(100) surface of Si0.5Ge0.5 with each dimer capped by OH at silicon and H at germanium, the groups alternating sides along the row, Mo atom (in F6Mo; bonded to 6 F, and to Ge of the surface) of reacted MoF6 (split into F5Mo (on Ge) and F (on Si)), surface concentration Γ = 0.82 nm⁻² by r2SCAN+rVV10 (remark: one random arrangement of the alloy; other products may be lower) -> shortest bond length Mo-F 1.83 Å, longest bond length Mo-F 2.39 Å, bond length Mo-Ge (to the surface) 2.69 Å, height above the adsorbate-free surface's top heavy atom 1.0 Å
pristine wurtzite ZnO(10-10), Mo atom (bonded to 6 F, and to O of the surface) of intact adsorbed MoF6, surface concentration Γ = 0.75 nm⁻² by r2SCAN+rVV10 (remark: at best metastable, as a reacted form is lower; a bond of the surface opens) -> shortest bond length Mo-F 1.83 Å, longest bond length Mo-F 2.06 Å, bond length Mo-O (to the surface) 1.80 Å, height above the adsorbate-free surface's top heavy atom 1.8 Å